Simulation summary

Hf3ZrC4 [#123]
functional: DFT-PBEsol
room-temperature resistivity: 15 μΩ-cm

Ti4CSb2N [#164]
functional: DFT-r2SCAN
room-temperature resistivity: 23 μΩ-cm